DFT results

## NpAm(PO₄)₂ (P-1)
r²SCAN results
site moments (Np): 3.40 μB
site moments (Am): 5.67 μB

## Rb₂PuO₃ (C2/m)
r²SCAN+U results
site moments (Pu): 3.62 μB